With DFT (r2SCAN), we obtain for Ag2HPSe4 (space group P1) a volume per atom of 22.8 Å3/atom.
With DFT (r2SCAN), we obtain for LaAu (space group Pnma) a minimum Au–Au interatomic distance of 3.08 Å and a distance between the nearest lanthanum and gold atoms of 3.14 Å.
With DFT (r2SCAN), we obtain for AlGa2Rh3 (space group P4/mmm) an absolute value of the nuclear quadrupole coupling constant of aluminum of 1.14 MHz and a highest Al NQR frequency of 0.342 MHz.
Calculations on Be2F6LiNa (space group C2/c) with DFT (r2SCAN) yield an effective electron mass along c* of 0.66 mₑ, an electron effective mass along the b axis of 0.66 mₑ and an electron effective mass along [100] of 0.70 mₑ.
With DFT (r2SCAN), we obtain for AlCGaY2 (space group P4/mmm) an electron occupation of the 4d subshell per yttrium atom of 2.0, a normalized first moment of the occupied Y 4d projected density of states about EF of -2.59 eV, an electron occupation of the 4s subshell per gallium atom of 1.2, a normalized first moment of the occupied Ga 4s projected density of states about EF of -6.22 eV, an electron occupation of the 4p subshell per gallium atom of 2.4 and a normalized first moment of the occupied Ga 4p projected density of states about EF of -1.67 eV.
With DFT (r2SCAN), we obtain for Ag3In2Y4 (space group C2/m) an electron occupation of the 5p subshell per indium atom of 2.7 and a normalized first moment of the occupied In 5p projected density of states about EF of -2.01 eV.
Calculations on Ag4Zn3Zr2 (space group Fmmm) with DFT (r2SCAN) yield a real part of the dielectric function at 633 nm of -3.9 and an imaginary relative permittivity (2nk) at 633 nm of 16.
With r²SCAN+rVV10, we obtain for HgGa4As4Se (space group R3m) an electron effective mass in the ab plane of 0.048 mₑ and a c-axis electron effective mass of 0.054 mₑ.
Calculations on Br8Fe2LiRb (space group C2/m) with r²SCAN+U+rVV10 yield a hull distance of 35 meV per atom and a mass per unit volume of 3.62 g cm⁻³.
With DFT (r2SCAN), we obtain for Co3Ga16Y4 (space group P4/mmm) a wavelength of the dip in reflectivity of 600 nm and a dip reflectance of 57 %.
With DFT (r2SCAN), we obtain for BiGaHf2Ni2 (space group I-42d) an energy separation between the two highest valence bands of 0.00 eV.
Calculations on Cl2Cs3ORb (space group Immm) with r²SCAN+rVV10 yield a me* of 0.47 mₑ.